Computed values

With r2SCAN on HSE06 geometries, we obtain for a nitrogen interstitial (N_i) in GaN (charge +1, spin 1, about Cs symmetry, nucleus: Ga with 4 N at 1.96 Å, 2.91 Å from the atom with the most spin) (remark: the isotropic part lacks core polarization; in a test radical the isotropic part was over 25% off the all-electron value) a ⁶⁹Ga isotropic hyperfine coupling of -8.28 MHz and a Ga-69 dipolar hyperfine constant A_dip (A∥ = A_iso + 2A_dip) of 0.66 MHz.